Computed values

## magnesium metatitanate, slab cut parallel to the (0001) plane, about 9 Å thick, with Sn for the outermost Mg
r²SCAN+rVV10 results
ionization potential: 6.21 eV

## (010) Ni₂GeSi surface in Pmc2₁, #26, 11.2 Å film
PET-OMat-S (machine-learned potential) results
surface energy: 1.79 J/m2

## (010) AlGa₂In₂As₅ surface in Cm, #8, 6.2 Å film
DFT-PBEsol results
ionization potential: 5.12 eV

## zinc-blende GaAs in F-43m
DFT-PBEsol results
remark: doubtful: it includes the strain energy of another functional's geometry
formation energy: -0.33 eV/atom
expt.: formation enthalpy -17 kcal/mol, or -0.369 eV/atom (298 K)

## (111) bcc wolfram surface, 14.6 Å film
LDA (VWN) results
remark: doubtful: it includes the strain energy of another functional's geometry
surface energy: 3.91 J/m2
expt.: W (bcc, Im-3m): mean surface energy 2.8 J/m²

## Nb₅Ta₃N₈ in Pm, #6, neutral N vacancy (site 2 of 4), 32-atom cell
DFT-PBEsol results
density of states within about 0.4 eV of the Fermi level: 0.278 states/eV per atom

## (112̄0) ZnHgSeTe surface in P3m1, #156, 10.8 Å film
PBEsol+D3(BJ) results
remark: doubtful: it includes the strain energy of another functional's geometry
surface energy: 0.45 J/m2

## WGe2 in I4/mmm, Bi substituting for Ge, 1 in 18
revTPSS results
remark: doubtful: the average over energy may be far from the value at the Fermi level itself, and can even change the other way
density of states within about 0.4 eV of the Fermi level: 0.278 states/eV per atom